1. GaBNP (#26), on the lattice of AlBNP: r2SCAN theoretical band gap 0.36 eV
2. Ca2PdPtH8 (#12): PBEsol mean electronic relative permittivity 7.013, long-wavelength refractive index (mean over directions) 2.648
3. SrCdBiF (#129), +1% uniaxial strain along [110]: vdW-DF2 theoretical band gap 0.31 eV
4. Sc2AgSi2 (#127): r2SCAN lattice constant a 6.663 Å, lattice constant c 4.010 Å, density 4.737 g/cm³, mean distance to the nearest neighbour 2.571 Å